DFT results

DFT-HSE06 gives a nearest-neighbor N_O–N_O pair in hexagonal lanthanum(III) oxide (charge +2, spin 1, on the O site with 6 La at a mean 2.73 Å and the O site with 4 La at a mean 2.39 Å, about Cs symmetry, nucleus: N with 1 N at 1.26 Å and 3 La at 2.46 to 2.61 Å, part of the defect, 1.26 Å from the atom with the most spin) an isotropic ¹⁴N hfcc of 8.44 MHz, a ¹⁴N anisotropic hyperfine constant b (A∥ = a + 2b) of -10.5 MHz, a net spin within the atom's Voronoi cell of 0.809 electrons, an integrated s spin density inside the atomic PAW sphere of 0.015 electrons and an integrated p spin density inside the atomic PAW sphere of 0.497 electrons. DD-PBE0 on HSE06 geometries predicts that C on N's site next to O on N's site in h-BN in P63/mmc (at the measured lattice, charge +1, spin 1/2, about Cs symmetry, nucleus: N with 3 B at 1.43 to 1.46 Å, 2.53 Å from the atom with the most spin) has an isotropic ¹⁴N hfcc of 0.77 MHz, a ¹⁴N anisotropic hyperfine constant b (A∥ = a + 2b) of 1.42 MHz, a ¹⁴N quadrupole coupling constant e²qQ/h of -0.38 MHz and a net spin within the atom's Voronoi cell of 0.027 electrons. DFT-HSE06 predicts that N on O's site next to Si on Zr's site in monoclinic ZrO2 in P21/c (charge +2, spin 1/2, on the O site with 3 Zr at a mean 2.09 Å, about C1 symmetry, nucleus: N with 1 O at 1.36 Å, 1 Si at 1.84 Å and 1 Zr at 2.24 Å, part of the defect and with the most spin) has an isotropic ¹⁴N hfcc of 38.1 MHz, a ¹⁴N anisotropic hyperfine constant b (A∥ = a + 2b) of 40.7 MHz, a net spin within the atom's Voronoi cell of 0.741 electrons, an integrated s spin density inside the atomic PAW sphere of 0.023 electrons and an integrated p spin density inside the atomic PAW sphere of 0.518 electrons. DD-PBE0 on HSE06 geometries gives a nearest-neighbor Mg_Ga–Ca_Ga pair in GaN (gallium(III) nitride) (charge -1, spin 1/2, about Cs symmetry, nucleus: N with 4 Ga at 1.93 to 1.97 Å, 2.9 Å from the atom with the most spin, mean of 2 alike) an isotropic ¹⁴N hfcc of 3.80 MHz, a ¹⁴N anisotropic hyperfine constant b (A∥ = a + 2b) of 2.89 MHz, a ¹⁴N quadrupole coupling constant e²qQ/h of 0.23 MHz and a net spin within the atom's Voronoi cell of 0.051 electrons.